AuCuIn4 (P4/mmm), (101) surface plane, film 7.4 angstroms in thickness | r²SCAN+D4 | vacuum work function 4.1 eV
CaNi4Sb2 (P4_2/mnm), (100) surface plane, film 11.3 angstroms in thickness | optB88-vdW | vacuum work function 3.7 eV
AuGaHf4N2 (P-6m2), (11-20) surface plane, film 8.0 angstroms in thickness | PBEsol | vacuum work function 3.5 eV
Co2N2Sr (I4/mcm), (100) surface plane, film 12.0 angstroms in thickness | r²SCAN+rVV10 | vacuum work function 3.3 eV
AlMg3Pt2Y3 (P-62m), (10-10) surface plane, film 19.3 angstroms in thickness | HISS+SOC | vacuum work function 3.2 eV
Cr4FeNb5 (P4/mmm), (110) surface plane, film 4.3 angstroms in thickness | HSE03 | vacuum work function 4.3 eV
AuBa4Rh2Zn (P-6m2), (11-20) surface plane, film 6.8 angstroms in thickness | r²SCAN+rVV10 | vacuum work function 2.6 eV
HfSTe, Br_{S} defect in a sheet, with 25% bromine | LDA (remark: doubtful) | vacuum work function 4.7 eV
AlGa2Zr6 (P-62m), (10-10) surface plane, film 6.5 angstroms in thickness | r²SCAN+SOC | vacuum work function 3.6 eV
Ag7Cu3 (Amm2), (010) surface plane, film 6.0 angstroms in thickness | HSE06 | vacuum work function 4.2 eV
AgAl3Ge2Sc3 (P-62m), (10-10) surface plane, film 11.7 angstroms in thickness | r2SCAN | vacuum work function 3.3 eV
Hf2AlB6 (P6/mmm), (10-10) surface, 13.9 Å film | r²SCAN+SOC | vacuum work function 4.3 eV
Pd2Te3, film, in (10-10) orientation,, approx. thickness 11 Å, Se instead of the outermost Te | PBEsol | vacuum work function 5.2 eV
LaNiP2Rh (P4/nmm), (100) surface plane, film 12.2 angstroms in thickness | r²SCAN+rVV10 | vacuum work function 3.9 eV
Hf4Se (I-42d), (100) surface, 12.4 Å film | r2SCAN | vacuum work function 3.2 eV
BiCY3 (P6_3/mmc), (10-10) surface plane, film 17.5 angstroms in thickness | HSEsol | vacuum work function 3.5 eV
Hf2Se3 (C2/c), (010) surface plane, film 22.3 angstroms in thickness | HSE06 | vacuum work function 3.9 eV
RhAs2 (P21/c), (001) surface, 5.6 Å film | vdW-DF-cx | vacuum work function 4.8 eV
GaPt2Sc2, film, in (100) orientation,, film thickness ~8 Å, plane indexed on the ordered lattice, In replacing the outermost Ga atoms | PBEsol | vacuum work function 4.4 eV
AgBrCl, neutral Br_{Cl} defect in a sheet, 36-atom simulation cell | HSEsol (remark: doubtful: the run may have ended in a false, metastable or unconverged electronic or spin state) | vacuum work function 6.7 eV
Ga4LaTi2, film, in (100) orientation,, film thickness ~14 Å, plane indexed on the ordered lattice, In replacing the outermost Ga atoms | HSE06 | vacuum work function 4.2 eV
NbNiSi (P4/nmm), (100) surface plane, film 8.8 angstroms in thickness | HSE06 | vacuum work function 4.3 eV
Co3TaTi2 (Imma), (001) surface plane, film 5.9 angstroms in thickness | r2SCAN | vacuum work function 4.2 eV
C2Nb2Ta (R-3m), (11-20) surface plane, film 7.8 angstroms in thickness | rev-vdW-DF2 | vacuum work function 3.8 eV
Au3Cu (P6_3/mmc), (0001) surface plane, film 11.7 angstroms in thickness | r2SCAN | vacuum work function 5.2 eV
Fe4NiPt, film, in (110) orientation,, film thickness ~8 Å, plane indexed on the ordered lattice, Co replacing the outermost Fe atoms | r2SCAN | vacuum work function 4.9 eV
Au4HfSc (C2/m), (010) surface plane, film 8.8 angstroms in thickness | vdW-DF3-opt2 | vacuum work function 4.4 eV
Al3Ge2MnY3 (P-62m), (10-10) surface plane, film 6.0 angstroms in thickness | r2SCAN (remark: not the ground state) | vacuum work function 3.1 eV
NiSn4 (P4/nbm), (100) surface plane, film 12.5 angstroms in thickness | N12 | vacuum work function 3.8 eV
GeNiRu2Si2 (P4/mmm), (110) surface plane, film 8.4 angstroms in thickness | r2SCAN | vacuum work function 4.8 eV
Zr4Zn3Al (P4/mmm), (110) surface, 8.6 Å film | r2SCAN | vacuum work function 3.8 eV
Y3PtAu2In3 (P-62m), (10-10) surface, 13.3 Å film | LDA | vacuum work function 3.7 eV